Simulation summary

r²SCAN predicts that Ti5Si3 in P63/mcm has an a of 7.444 Å and a c-axis length of 5.113 Å. In experiments on it, a = 7.448 Å (Mn5Si3 type).
GGA-PBEsol gives Cr2BiAgO8 in I-4 a theoretical widest DOS gap near the Fermi level EF of 1.339 eV and a theoretical energy of the lowest unoccupied state relative to the highest occupied state of 1.339 eV.
LDA gives the Ni3Pd2Co2(1 0 0) surface in Imm2 (6.4 Å film) a mean density of states in a window of roughly ±0.2 eV centred on EF of 1.499 states/eV per atom, a degree of spin polarisation around EF of -74.01 % and a largest local magnetic moment (spin contribution) of 2.006 Bohr magnetons.
r2SCAN+rVV10 predicts that AuMg15C24 in Cm has a largest local magnetic moment (spin contribution) of 0.179 Bohr magnetons.
HSE gives a neutral Hf vacancy in Al2Cu2Pd2ZrHf in P-4m2 (32-atom cell) a mean density of states in a window of roughly ±0.4 eV centred on EF of 0.365 states/eV per atom.
WC gives a neutral Hf vacancy (site 2 of 2) in Hf2ZrSiC4 in P3m1 (32-atom cell, from the pure elements) (remark: doubtful: it includes the strain energy of another functional's geometry) a formation energy E_f of 8.41 eV.
r²SCAN predicts that Pt incorporated on the Pd sublattice in Ni3PdTiZr2As4 in Pm (1 in 4) has a theoretical energy of the lowest unoccupied state relative to the highest occupied state of 0.000 eV.
LDA predicts that the CoSe2(0 0 1) surface in Fd-3m (4.8 Å film) (remark: doubtful: it includes the strain energy of another functional's geometry) has a surface energy γ of 0.52 J/m².
r²SCAN predicts that Si incorporated on the C sublattice (next to 6 Ti) in NbTi3C2N2 in R3m (1 in 8) has an a of 3.094 Å, a c-axis length of 30.32 Å, an average of the 6 shortest interatomic distances from the doping site of 2.329 Å and a relative change in volume per atom of 3.423 %.
r²SCAN gives Mg incorporated on the Ge sublattice in Ni2Ge in P63/mmc (1 in 12) a mean density of states in a window of roughly ±0.4 eV centred on EF of 0.554 states/eV per atom.
r²SCAN predicts that neutral Ni on the Co site (site 1 of 3) in Ni3PdCo3 in I4mm (35-atom cell) has a mean density of states in a window of roughly ±0.4 eV centred on EF of 0.971 states/eV per atom, a degree of spin polarisation around EF of -70.17 %, a net spin magnetization integrated over the cell of 39.98 Bohr magnetons and a largest local magnetic moment (spin contribution) of 2.072 Bohr magnetons.
vdW-DF-cx gives the (010) surface of SrRh2Ga2 in Fddd (7.8 Å film) a work function φ of 3.56 eV.
r²SCAN gives neutral interstitial B in MnW2B2 in P4/mbm (30-atom cell, from the pure elements) (remark: not the ground state; doubtful) a formation energy E_f of 2.50 eV.
r2SCAN+D3(BJ) gives an atomically thin sheet of V2MgCl6 in C2/m (1 layer) (remark: not the ground state) a theoretical Eg of 2.44 eV.
HSE predicts that the InScSe2(11-20) surface in R3m (7.6 Å film) has a theoretical Eg of 1.28 eV.
MACE-MPA-0 (machine-learned potential) predicts that Gd incorporated on the Y sublattice in InPd4Sc2Y in R-3m (1 in 4) has a ΔE_sub of 0.17 eV.
optB86b-vdW gives AgBaSbSe3 in P21/m (remark: doubtful: it includes the strain energy of another functional's geometry) a formation energy from the elements of -0.85 eV atom⁻¹.
r2SCAN+SOC gives Ag incorporated on the Pt sublattice in Ga3PtSr in I4mm (1 in 5) a mean density of states in a window of roughly ±0.4 eV centred on EF of 0.390 states/eV per atom.
r2SCAN+D3(BJ) predicts that V3HfN4 in Pm-3m has a theoretical Eg of 0.00 eV.
r²SCAN predicts that Pb incorporated on the Bi sublattice in BiMoF6 in R-3 (1 in 4) has a ΔE_sub of -0.46 eV.
N12 gives vanadium incorporated on the Ta sublattice in MnMoTa2 in P4/mmm (1 in 16) (remark: doubtful: it includes the strain energy of another functional's geometry) a ΔE_sub of 0.39 eV.
r²SCAN gives the VErO4(0 0 1) surface in I41/a (8.3 Å film) an E_vac − E_VBM of 7.52 eV.
HSE predicts that RbCuO2 in P21/m has an a of 4.871 Å, a length of lattice vector b of 5.409 Å, a c-axis length of 6.454 Å, a mass per unit volume of 3.817 g cm⁻³, an average nearest-neighbor distance of 2.066 Å and an average distance d_avg from Cu to the 4 nearest atoms of 1.818 Å.
HSE predicts that the (10-10) surface of GdPt2In in P63/mmc (3.9 Å film) (remark: doubtful) has a work function φ of 3.60 eV.
LDA gives a neutral S vacancy (site 2 of 2) in ZrSSe in Pmn21 (24-atom cell) (remark: doubtful: the moment doesn't fit the electron count, so bands are partly filled on this k-mesh) a net spin magnetization integrated over the cell of 1.682 Bohr magnetons and a largest local magnetic moment (spin contribution) of 0.204 Bohr magnetons.
HSE gives neutral interstitial Mg in SnGaMg14 in P-6m2 (32-atom cell) a mean density of states in a window of roughly ±0.4 eV centred on EF of 0.345 states/eV per atom.
LDA gives the (11-20) surface of CaPdAgZn in R3m (8.8 Å film) a work function φ of 4.11 eV.
PBEsol+DMFT gives Bi2MnSc6 in P-62m a long-time d-shell moment in the paramagnet (maximum over sites) of 0.288 Bohr magnetons and an instantaneous d-shell moment (maximum over sites) of 2.165 Bohr magnetons.
optB88-vdW gives Ca incorporated on the Ta sublattice in 2H-TaSe2 (1 in 8) a mean density of states in a window of roughly ±0.4 eV centred on EF of 0.605 states/eV per atom.
r²SCAN gives Ga incorporated on the Zn sublattice in ZnSc2Y in P4/mmm (1 in 8) a mean density of states in a window of roughly ±0.4 eV centred on EF of 1.135 states/eV per atom.
GGA-PBEsol predicts that Ga2AgInS4 in I4/m has a reflectivity at 589 nm of 30.76 % and a refractive index n (λ = 193 nm) of 1.909.
WC predicts that the Al2CoRh(1 1 0) surface in Fm-3m (4.1 Å film) has a mean density of states in a window of roughly ±0.2 eV centred on EF of 0.804 states/eV per atom.